When the product complex of the gas-phase ligand exchange BCl2CH2CH3 + Zn(C2H5)2 → BCl(CH2CH3)2 + Zn(C2H5)Cl (singlet) is calculated with ωB97X-D3(BJ), the molar entropy at 298 K and 1 bar referenced to the isolated reactants is -190.3 J/(mol K), the chlorine–zinc interatomic distance for the additional bond joining the reactants is 2.34 Å, the Mayer bond order for the additional inter-reactant Cl-Zn bond is 0.55 and the Hirshfeld fragment charge (first reactant) is -0.19 e.

When an extra N atom in amorphous Ru72B28 (mean over cells, no tunneling) is calculated with r2SCAN + harmonic transition-state theory (remark: not checked against measurements; a most stable site has a host atom moved to another place, and a lower one may have been missed; an unconverged hop may be higher; for H in metallic glasses such barriers are mostly above the measured ones; a learned potential made the glass; may be off by several orders of magnitude), the base-10 logarithm of the diffusivity in m²/s at 25 °C is -35.0, the base-10 logarithm of the diffusivity in m²/s at 100 °C is -29.3 and the base-10 logarithm of the diffusivity in m²/s at 400 °C is -19.2.

We ran PBEsol on HSE06 geometries on Be on Ga's site next to Fe on Ga's site in wurtzite GaN in P63mc (charge -1, spin 5/2, about C1 symmetry, nucleus: Be with 4 N at 1.82 to 1.84 Å, part of the defect, 3.13 Å from the atom with the most spin) and found that its ⁹Be isotropic hyperfine interaction constant a is -0.57 MHz, its axial component b of the beryllium-9 hyperfine tensor (A∥ = A_iso + 2b) is -0.35 MHz, its ⁹Be nuclear quadrupolar coupling constant C_Q is -0.06 MHz and its Voronoi spin population of the atom is 0.016 electrons.

We ran r2SCAN meta-GGA on a Zn atom (bonded to 4 O; 3.32 Å from the defect) at an O vacancy (charge +2; the missing O was bonded to 3 In; nearest metals In at 2.2 Å, In at 2.4 Å, In at 2.7 Å, Ga at 2.8 Å and Zn at 3.3 Å) in amorphous In-Ga-Zn oxide (In:Ga:Zn = 2:3:1) (remark: not checked against measurements; a learned potential made the glass; without the cell's charged background, about 0.2 eV higher per unit of positive charge; with the core hole its sign may differ) and found that its initial-state contribution to the Zn 1s binding energy shift from the average over Zn atoms in the defect-free film is 0.23 eV and its defect-induced initial-state shift in the Zn 1s binding energy of the same atom is 0.02 eV.

We ran ωB97M-V/SMD//B3LYP-D4 with no outer waters on the aqueous conversion of [WO(C6H4O2)(OH)(H2O)2] (distorted octahedral, doublet, ligand bound by 2 phenolic O) to [WO(C6H4O2)(OH)(H2O)] (trigonal bipyramidal, doublet, ligand bound by 2 phenolic O) (balanced by liquid water; ligand, in any protonation state: catecholate) (remark: not checked against measurements) and found that its standard free energy change ΔG° at 25 °C is 1.5 kJ mol⁻¹.

When SiHCl3(ad) → SiHCl2(ad) + Cl(ad) on Co/Si-terminated CoSi(100) precovered with PF3 at 4.3 × 10¹⁴ cm⁻² (A = 1.17 nm²) is calculated with rev-vdW-DF2 (remark: the saddle has no imaginary mode on a rigid slab; an earlier saddle may be higher), the transition-state Si–Cl bond length for the bond being broken is 2.94 Å, the net QTAIM charge on the adsorbate in the transition state is -0.63 e and the zero-point energy contribution to the forward activation barrier is -0.01 eV.

When an orthorhombic (Pca2_1) ZrO2(001) ferroelectric capacitor with W(110) electrodes at zero bias (8 cation planes thick, bcc W strained to fit the film, abrupt single-domain model, polarization counted from cubic fluorite, with 1/2 O removed for each outermost cation at its top interface, polarized toward the top interface, planes counted from the interface that the polarization points away from) is calculated with r2SCAN+rVV10 (remark: not checked against measurements), the out-of-plane polar shift between the cation and anion sublattices at cation layer 2 is 0.26 Å, the out-of-plane polar shift between the cation and anion sublattices at cation layer 3 is 0.27 Å, the out-of-plane polar shift between the cation and anion sublattices at cation layer 4 is 0.28 Å, the out-of-plane polar shift between the cation and anion sublattices at cation layer 5 is 0.28 Å, the out-of-plane polar shift between the cation and anion sublattices at cation layer 6 is 0.28 Å and the out-of-plane polar shift between the cation and anion sublattices at cation layer 7 is 0.28 Å.

When Zn2SnO4 (P4122) with Hf at 3.1×10²¹ cm⁻³ on 25% of Sn sites (periodic dopants in the neutral charge state, lattice vectors of the r2SCAN-relaxed undoped host) is calculated with r2SCAN meta-GGA (remark: not checked against measurements), the mean lattice strain Δa/a on cell relaxation is 0.049 %, the Δc/c upon cell relaxation is -0.067 %, the in-plane lattice strain (⊥ c) on relaxing the cell is 0.106 %, the dopant-induced linear strain normalized to dopant density is 0.16 Å³ and the calculated shift in band-gap energy when only the dopants' lattice strain is included is -0.002 eV.

We ran r2SCAN+rVV10 on initially bare rutile GeO2(110), after replacing 3.7 O per nm² by 2 F each (1.07 nm² cell) (remark: sensitive to the slab's thickness) and found that its broken backbonds per supercell is 0.

We ran r2SCAN meta-GGA on interstitial Ga near a-SiO2 on a-InGaZnO4, model 2 (0.5 Å into the amorphous InGaZnO4 from interface 2, bonded to 5 O at charge +3, bonded to 1 In + 3 O at charge +1) (remark: one site in one model; one charge is only metastable; the glass itself may hold the carrier; includes a wider rearrangement of the stack; the defect moves or rebonds away from this site; not converged with the cell's size; its depth differs with its charge; the same calculation in HSE06 missed its lab check) and found that its thermodynamic charge-state transition energy (+3/+1) measured from the valence band top of amorphous InGaZnO4 is 2.02 eV.

When Rh(Ti) in rutile TiO2 in P4_2/mnm, #136 (spin magnetic moments of 3 and 2 μB in charge states +2 and +1, respectively) is calculated with HSE06 hybrid DFT (remark: depends on the cell's size; such values missed their lab check), the effective harmonic phonon energy of the q = +2 potential energy curve in the +2/+1 configuration coordinate diagram is 27 meV, the ΔE_rel at q = +1, initial geometry q = +2 is 0.82 eV, the HR factor, q = +1, starting at the q = +2 geometry is 29, the effective harmonic phonon energy of the q = +1 potential energy curve in the +2/+1 configuration coordinate diagram is 22 meV and the FWHM at 0 K of the luminescence from electron capture by a centre of charge +2 is 0.43 eV.

We ran LAK on r2SCAN geometries on an In atom (bonded to 6 O at 2.16 to 2.21 Å) in a-In-Zn-O (cation ratio In:Zn = 1:1) (pristine structure from quench run 6) (remark: such values missed their lab check, which had only other elements; a learned potential made the glass) and found that its ¹¹⁵In nuclear quadrupole coupling constant (C_Q) is 172 MHz.

When the carbon-containing Σ = 3 (111)[1-10] symmetrical tilt (coherent twin) boundary in face-centred cubic Rh (interstitial occupancy, solute areal density of 3.2×10¹⁴ cm⁻²) is calculated with r2SCAN meta-GGA (remark: the solute's site lies off the boundary plane), the shortest C–Rh interatomic distance is 1.99 Å, the Bader charge of the C solute is -0.59 e and the grain boundary expansion relative to the clean boundary, measured along the boundary normal is 0.16 Å.

When [Co(C3H4N2)(H2O)5]3+ (solvent: water) (octahedral, singlet, ligand bound by 1 ring N, protonated at ring N; ligand, in any protonation state: imidazole) is calculated with B3LYP-D4/C-PCM with no outer waters (remark: a species may have a lower form), the length of the bond between Co and the ring N of the ligand is 1.900 Å, the shortest Co–O(aqua) bond length is 1.916 Å and the max. cobalt–water bond length r(Co–O_w) is 1.954 Å.

We ran HSE06 hybrid DFT on B on Mg's site next to a vacancy of O in MgO in Fm-3m (charge +2, spin 1/2, about Cs symmetry, nucleus: Mg with 5 O at 2.03 to 2.21 Å, 3.05 Å from the atom with the most spin, mean of 2 alike) and found that its ²⁵Mg nuclear quadrupole coupling constant is -6.58 MHz, its asymmetry parameter η is 0.33, its Voronoi spin population of the atom is 0.146 electrons, its s contribution to the site's PAW-sphere spin magnetisation is 0.007 electrons, its N_p↑ − N_p↓ in the atom's PAW sphere is 0.009 electrons and its integrated d spin density inside the atomic PAW sphere is 0.004 electrons.

When the removal of one surface atom as NH3(g) on β-Si3N4(0001) bearing 6.0 OH and 6.0 NH per nm², following the adsorption of 1.3 HCl per nm² (cell area 1.50 nm²) is calculated with r2SCAN+rVV10 (remark: not checked against measurements; a rebuilt layer, which a real surface needn't reach; an upper bound; the starting surface has a lower form), the minimum removal energy over the sites sampled, any ligands coming from the surface is 3.75 eV.

When the Cl(O)–Si(Al) pair in sapphire (Al2O3) (charge -1, spin 1/2, about C1 symmetry, nucleus: Al with 5 O at 1.80 to 1.99 Å and 1 Cl at 2.13 Å, 4.49 Å from the atom with the most spin) is calculated with HSE06 hybrid DFT (remark: the isotropic part lacks core polarization), the ²⁷Al principal hyperfine constant A_ii (smallest in magnitude) is 20.3 MHz, the principal ²⁷Al hyperfine coupling of second-largest magnitude is 20.5 MHz and the largest-magnitude principal value of the ²⁷Al hyperfine tensor is 24.5 MHz.

We ran r2SCAN+rVV10 on a single Fe adatom on the clean (0001) surface of α-quartz SiO2, reconstructed into siloxane bridges and found that its shortest distance to an O atom at the transition state of the lowest-barrier hop is 3.01 Å, its saddle-point height over the outermost atom of the clean surface, lowest-energy hopping path is 2.76 Å, its q_Bader at the saddle point of the easiest hop is 0.05 e and its unsigned Hirshfeld spin moment of the adatom in the transition state for the easiest hop is 3.96 μ_B.

When the reconfigured defect derived from C substituting for Zr in tetragonal Zr2Si in I4/mcm, #140 is calculated with RPBE + defect scattering theory (remark: not checked against measurements; a host atom left its site as it relaxed), the Tr(Δρ_0)/(3c) (c → 0) is 55.7 μΩ cm per at.%.

When Mg on Si's site next to Sc on Si's site in 4H-SiC in P63mc (4H polytype, charge -1, spin 1, on the hexagonal site of Si and the quasi-cubic site of Si, about C1 symmetry, nucleus: C with 2 Si at 1.80 to 1.81 Å, 1 Mg at 2.09 Å and 1 Sc at 2.10 Å, with the most spin) is calculated with r2SCAN on HSE06 geometries (remark: the ground state is unsure), the Voronoi spin population of the atom is 0.577 electrons.

When an O atom (bonded to 1 In and 3 Zn; 3.31 Å from the defect) at an O vacancy holding one H (charge +1; as H on metal; the missing O was bonded to 4 Zn; nearest metals Zn at 1.8 Å, Zn at 1.8 Å, Zn at 2.0 Å, Zn at 2.4 Å and Zn at 3.1 Å) in a-In-Zn-O (cation ratio In:Zn = 1:2) is calculated with LAK on r2SCAN geometries (remark: such values missed their lab check; a learned potential made the glass), the oxygen-17 quadrupolar coupling C_Q is -1.10 MHz.

We ran PBEsol ΔSCF on r2SCAN geometries on an N atom (bonded to 1 H at 1.04 Å and 3 Ti at 2.14 to 2.16 Å; bonded to the added H; 4.2 Å into the electrode from the electrode's other outer plane) at interstitial H (3.6 Å into the electrode from the electrode's outer plane) in a stack of amorphous Al2O3 between TiN(001) electrodes (remark: atoms' shifts narrowly missed their lab check; one small model of the interface; the stack has a lower, rebuilt form) and found that its Fermi-level-referenced N 1s binding energy (calibrated with one measured line) is 398.08 eV, its N 1s core-level shift relative to the mean binding energy inside the defect-free electrode is 0.71 eV, its N 1s core-level shift in the initial-state approximation, relative to the average for atoms inside the electrode in the absence of the defect is 0.43 eV and its N 1s BE shift due to core-hole screening, relative to the mean line inside the electrode with the defect absent is 0.28 eV.

When the Sn(Hf)–W(Hf) pair in monoclinic HfO2 (charge -2, spin 1, about C1 symmetry, nucleus: W with 7 O at 1.97 to 2.21 Å, part of the defect and with the most spin) is calculated with PBEsol on HSE06 geometries (remark: transition-metal guests' couplings missed their lab check; much of the isotropic part may be the PAW potential's error; the PAW potential made test molecules' isotropic parts too large; the orbital term is left out, and may be large; the isotropic part lacks core polarization), the isotropic hyperfine parameter a for ¹⁸³W is -110 MHz.

When the protonolysis reaction InCl3 + HN(CH3)2 → In(N(CH3)2)Cl2 + HCl in the gas phase is calculated with collision-limit rate theory on PW6B95-D3(BJ)//ωB97X-D3(BJ) (remark: the same calculation in ωB97M-V missed its lab check on rates; no saddle was found, and the real rate may be far lower; the pair may be trapped as a complex), the log10 of an upper bound on the high-pressure-limit rate coefficient in cm³ molecule⁻¹ s⁻¹ at 100 °C is -22.8, the log10 of an upper bound on the high-pressure-limit rate coefficient in cm³ molecule⁻¹ s⁻¹ at 200 °C is -20.1, the log10 of an upper bound on the high-pressure-limit rate coefficient in cm³ molecule⁻¹ s⁻¹ at 300 °C is -18.4 and the log10 of an upper bound on the high-pressure-limit rate coefficient in cm³ molecule⁻¹ s⁻¹ at 400 °C is -17.1.